DFT results

At the r²SCAN level, NbO6Sc2Sr in R32 shows a DOS near EF (about ±0.2 eV) of 0.456 states/eV per atom.

At the PBEsol level, LaO6Ti2Y in Pm (lattice parameters set to LaYSc2O6 values) shows a DOS near EF (about ±0.2 eV) of 0.391 states/eV per atom, a spin polarization ratio near the Fermi energy of 96.49 % and a maximum site-projected spin moment of 0.793 μB.

At the PBE level, B4Ir2Mo in Immm shows a DOS near EF (about ±0.2 eV) of 0.257 states/eV per atom.

According to revPBE, GeIr3Si2Ti3 in P-6 has a DOS near EF (about ±0.2 eV) of 0.725 states/eV per atom.